Computed values

According to RPBE, a Ga dangling bond back-bonded to three N atoms near the interface of SiO2 on the polar faces of GaN (0.7 Å into the GaN from interface 1, the Ga face, (0001), of GaN against SiO2, total charge 0, reaction: among the atoms of Ga• + HF, a step that breaks N-Ga, Ga-F and O-H and forms Ga-H, Ga-F and Ga-O) (remark: one path at one site in one model; not checked against measurements) has a reaction energy ΔE_r (E_FS − E_IS) of 1.41 eV. At the DFT (r2SCAN) level, the nitrogen dangling bond with two Si back-bond neighbors near the interface between nitrided SiO2 and Si(110) (0.3 Å into the amorphous SiO2 from interface 2, total charge +1, reaction: among the atoms of N-H + H on an anion, a step that breaks Si-Si, Si-H, Si-H and N-H and forms Si-N, Si-Si and H-H) (remark: one path at one site in one model; not checked against measurements) shows a reaction energy ΔE_r (E_FS − E_IS) of 0.18 eV. At the r2SCAN+rVV10 level, an S vacancy near the interface of amorphous Al2O3 on monolayer MoS2 (1.5 Å into the monolayer MoS2 from interface 1, total charge 0, reaction: the S vacancy + H2 → 2 H on its cations) (remark: one path at one site in one model; not checked against measurements) shows a reaction energy ΔE_r (E_FS − E_IS) of -0.26 eV. According to DFT (r2SCAN), a Ga dangling bond back-bonded to three N atoms near the interface of Si3N4 on the polar faces of Al0.25Ga0.75N (0.6 Å into the Al0.25Ga0.75N from interface 1, the metal face, (0001), of Al0.25Ga0.75N against Si3N4, total charge 0, reaction: Ga• + H2 → Ga-H + H) (remark: one path at one site in one model; the released atom ends up bonded, not free; an end point may not be fully relaxed; the path dips below its start; not checked against measurements) has a reaction energy ΔE_r (E_FS − E_IS) of 0.25 eV. At the r2SCAN+rVV10 level, a Si dangling bond back-bonded to three O atoms near the interface of SiO2 on the polar (0001) and (000-1) faces of 4H-SiC (4.6 Å into the amorphous SiO2 from interface 1, the Si face, (0001), of 4H-SiC against SiO2, total charge 0, reaction: Si• + H2O → Si-OH + H) (remark: one path at one site in one model; not checked against measurements) shows a reaction energy ΔE_r (E_FS − E_IS) of -0.49 eV. At the DFT (r2SCAN) level, the •Si≡Si3 defect near the HfO2/Si(001) interface (0.7 Å into the Si from interface 2, the lower (001) face of Si against HfO2, total charge 0, reaction: Si• + H2O → Si-OH + H) (remark: one path at one site in one model; the released atom ends up bonded, not free; an end point may not be fully relaxed; the path dips below its end; not checked against measurements) shows a reaction energy ΔE_r (E_FS − E_IS) of -0.37 eV. According to HISS, O vacancy near the amorphous HfO2/amorphous InGaZn4O7 interface (1.8 Å into the amorphous InGaZn4O7 from interface 1, total charge +1, reaction: H in the O vacancy → the vacancy + H on a nearby anion) (remark: one path at one site in one model; the products have a lower arrangement; not checked against measurements) has a reaction energy ΔE_r (E_FS − E_IS) of 0.48 eV. According to r2SCAN+rVV10, regular Zn-O bond near the a-SiO2/a-InGaZnO4 interface (0.6 Å into the amorphous SiO2 from interface 1, total charge 0, reaction: among the atoms of Zn-O + NH3, a step that breaks In-O, In-O, Zn-O, Zn-O, Zn-O, Si-N and N-H and forms In-O, Zn-N, Zn-O, Zn-N and O-H) (remark: one path at one site in one model; may include a change elsewhere in the stack; not checked against measurements) has a reaction energy ΔE_r (E_FS − E_IS) of 2.31 eV. At the DFT (r2SCAN) level, a Ga dangling bond backed by two As atoms and one O atom near the Al2O3 interface with the cation-terminated (001) face of In0.5Ga0.5As (0.5 Å into the In0.5Ga0.5As from interface 1, the upper cation-terminated (001) face of In0.5Ga0.5As against Al2O3, total charge +1, reaction: Ga-H + H in a bond of the channel → bare Ga + H2) (remark: one path at one site in one model; the bonds that change differ from those named; the reactants have a lower arrangement; the products have a lower arrangement; not checked against measurements) shows a reaction energy ΔE_r (E_FS − E_IS) of -0.31 eV. At the LC-ωPBE level, V_O near the m-HfO2(001)/a-SiO2 interface (2.2 Å into the amorphous SiO2 from interface 1, total charge 0, reaction: among the atoms of Si-Si + a free H atom, a step that breaks Si-Si and Si-O and forms Si-H) (remark: one path at one site in one model; not checked against measurements) shows a reaction energy ΔE_r (E_FS − E_IS) of -1.17 eV. At the hybrid DFT (HSE06) level, O vacancy near the amorphous HfO2/amorphous Al2O3 interface (0.1 Å into the amorphous Al2O3 from interface 1, total charge 0, reaction: the O vacancy + H2 → 2 H on its cations) (remark: one path at one site in one model; not checked against measurements) shows a reaction energy ΔE_r (E_FS − E_IS) of -1.21 eV. At the DFT (r2SCAN) level, Si dangling bond with mixed Ge/O/Si backbonding near the interface of a HfO2/SiO2 stack on Si0.75Ge0.25(001) pseudomorphic to Si (0.6 Å into the Si0.75Ge0.25 from interface 1, the upper (001) face of Si0.75Ge0.25 against SiO2, total charge 0, reaction: Si-H + H′2 → Si-H′ + HH′) (remark: one path at one site in one model; the same calculation in HSE06 missed its lab check) shows a reaction energy ΔE_r (E_FS − E_IS) of -0.34 eV. According to RPBE, regular Ga-O bond near the a-HfO2/a-InGa3Zn2O8 interface (2.2 Å into the amorphous InGa3Zn2O8 from interface 1, total charge 0, reaction: Ga-O + HF → Ga-F + H-O) (remark: one path at one site in one model; the bonds that change differ from those named; an end point may not be fully relaxed; the path dips below its start; the path dips below its end; the products have a lower arrangement; not checked against measurements) has a reaction energy ΔE_r (E_FS − E_IS) of 0.40 eV. According to DFT (r2SCAN), an O vacancy near the interface of amorphous HfO2 on amorphous In3GaZn2O8 (0.0 Å into the amorphous HfO2 from interface 2, total charge +1, reaction: H in the O vacancy → the vacancy + H on a nearby anion) (remark: one path at one site in one model; the reactants have a lower arrangement; the products have a lower arrangement; not checked against measurements) has a reaction energy ΔE_r (E_FS − E_IS) of 1.20 eV. According to DFT (r2SCAN), O vacancy near the amorphous Al2O3/amorphous InGa3Zn2O8 interface (2.3 Å into the amorphous InGa3Zn2O8 from interface 2, total charge +2, reaction: H in the O vacancy + H on a nearby anion → the vacancy + H2) (remark: one path at one site in one model; the H2 is bound to the site; the end is hardly a minimum; the reactants have a lower arrangement; not checked against measurements) has a reaction energy ΔE_r (E_FS − E_IS) of 1.47 eV. According to HISS, a regular O atom near the interface of amorphous Al2O3 on β-Ga2O3(-201) (5.4 Å into the amorphous Al2O3 from interface 2, total charge +1, reaction: O-H → H on another O, sought towards the channel's middle) (remark: one path at one site in one model; the reactants have a lower arrangement; the products have a lower arrangement; not checked against measurements) has a reaction energy ΔE_r (E_FS − E_IS) of 0.51 eV. At the HISS level, a Si dangling bond (backed by two N and one O) near the interface of SiO2 on Si3N4 (0.7 Å into the amorphous Si3N4 from interface 2, total charge 0, reaction: Si-H → bare Si + H on a nearby anion) (remark: one path at one site in one model; not checked against measurements) shows a reaction energy ΔE_r (E_FS − E_IS) of 0.81 eV. According to RPBE, a Ga dangling bond (backed by three N) near the interface of SiO2 on the polar faces of Al0.25Ga0.75N (0.6 Å into the Al0.25Ga0.75N from interface 1, the metal face, (0001), of Al0.25Ga0.75N against SiO2, total charge 0, reaction: among the atoms of Ga• + HF, a step that breaks O-H and forms O-H) (remark: one path at one site in one model; the reactants have a lower arrangement; not checked against measurements) has a reaction energy ΔE_r (E_FS − E_IS) of 0.55 eV. At the DFT (r2SCAN) level, a regular Al-O bond near the interface of amorphous Al2O3 on amorphous InGaZnO4 (0.3 Å into the amorphous InGaZnO4 from interface 1, total charge 0, reaction: among the atoms of Al-O + H2, a step that breaks In-O, Zn-O, Zn-O and H-H and forms Zn-O, Zn-H, Zn-O and O-H) (remark: one path at one site in one model; not checked against measurements) shows a reaction energy ΔE_r (E_FS − E_IS) of 0.88 eV. According to hybrid DFT (HSE06), a regular Si-O bond near the interface of orthorhombic Hf0.5Zr0.5O2(100) on amorphous SiO2 (0.6 Å into the amorphous SiO2 from interface 1, total charge 0, reaction: among the atoms of Si-O + H2O, a step that breaks Hf-O, Hf-O and O-H and forms Hf-O and O-H) (remark: one path at one site in one model; not checked against measurements) has a reaction energy ΔE_r (E_FS − E_IS) of 1.48 eV. According to HISS, regular Zn-O bond near the a-Al2O3/a-InGaZn4O7 interface (0.1 Å into the amorphous InGaZn4O7 from interface 2, total charge 0, reaction: Zn-O + H2O → Zn-OH + H-O) (remark: one path at one site in one model; the bonds that change differ from those named; an end point may not be fully relaxed; the path dips below its end; not checked against measurements) has a reaction energy ΔE_r (E_FS − E_IS) of 0.38 eV. According to hybrid DFT (HSE06), dangling bond on a silicon atom with two Si and one O nearest neighbors, in the vicinity of the interface of the Si(001)/SiO2/HfO2 stack (0.5 Å into the Si from interface 4, the lower (001) face of Si against SiO2, total charge 0, reaction: Si-H + H2O → Si-OH + H2) (remark: one path at one site in one model; the molecule starts bonded to another atom; the products have a lower arrangement; not checked against measurements) has a reaction energy ΔE_r (E_FS − E_IS) of 1.01 eV. At the RPBE level, V_O near the Si4O5N2/Si(001) interface (0.3 Å into the amorphous Si4O5N2 from interface 1, total charge 0, reaction: Si-Si + H2O → Si-OH + H-Si) (remark: one path at one site in one model; an end point may not be fully relaxed; the path dips below its start; the path dips below its end; not checked against measurements) shows a reaction energy ΔE_r (E_FS − E_IS) of -0.27 eV. According to r2SCAN+rVV10, the •Ge≡Ge3 defect near the GeO2/Ge(001) interface (0.9 Å into the Ge from interface 1, total charge 0, reaction: Ge• + HF → Ge-F + H) (remark: one path at one site in one model; may include a change elsewhere in the stack; the end is hardly a minimum; not checked against measurements) has a reaction energy ΔE_r (E_FS − E_IS) of 1.83 eV.